First-principles data

ordered GaP0.4As0.6 in Cm by DFT (PBEsol) -> volume 21.6 Å³ per atom
Sn5GeC6 in P31m by PET-OMAD-S+D3(BJ) (machine-learned potential) -> volume 14.9 Å³ per atom